DFT results

A Ga atom (bonded to 3 O and 1 H; to 4 O without the defect; 1.69 Å from the defect) at an O vacancy holding one H (charge +1; as H on metal; the missing O was bonded to 2 Ga; nearest metals Ga at 1.8 Å, Ga at 2.0 Å, Ga at 2.7 Å, In at 3.3 Å and In at 3.6 Å) in amorphous indium gallium oxide with an atomic In:Ga ratio of 1:2 was studied in r2SCAN (remark: such values missed their lab check; a learned potential made the glass), where its quadrupole coupling C_Q of ⁷¹Ga equals -25.8 MHz and its field-gradient asymmetry η equals 0.42. Within LAK on r²SCAN geometries, a Ga atom (bonded to 4 O; 2.71 Å from the defect) at interstitial H (charge -1; as H on metal; nearest metals Ga at 1.7 Å, Ga at 1.8 Å, Ga at 2.7 Å, Ga at 3.2 Å and Ga at 3.2 Å) in amorphous indium gallium oxide with an atomic In:Ga ratio of 1:5 (remark: such values missed their lab check; a learned potential made the glass; usually not the lowest form at this charge; the sign means little, as η is near 1) is found to have a quadrupole coupling C_Q of ⁷¹Ga of 11.9 MHz. A Ga atom (bonded to 5 O; 2.58 Å from the defect) at interstitial H (charge -1; as H on metal; nearest metals Ga at 1.5 Å, Ga at 2.6 Å, Ga at 2.6 Å, Ga at 2.7 Å and Ga at 3.4 Å) in amorphous Ga2O3 was studied in LAK on r²SCAN geometries (remark: such values missed their lab check; a learned potential made the glass; usually not the lowest form at this charge), where its quadrupole coupling C_Q of ⁷¹Ga equals 18.8 MHz. Within HSE06 on r²SCAN geometries, a Ga atom (bonded to 4 O; to 5 O without the defect; 3.16 Å from the defect) at an O vacancy with one H 2.9 Å away (charge -1; as H on metal; the missing O was bonded to 2 In and 2 Ga; the metals nearest to the vacant site are Zn at 0.9 Å, In at 2.2 Å, In at 2.4 Å, Ga at 2.6 Å and Zn at 3.4 Å) in amorphous In-Ga-Zn oxide (In:Ga:Zn = 2:3:1) (remark: such values missed their lab check; a learned potential made the glass; metals trap two of the electrons, and in HSE06 such forms are almost never as stable as charge +1; the sign means little, as η is near 1) is found to have a quadrupole coupling C_Q of ⁷¹Ga of -10.8 MHz.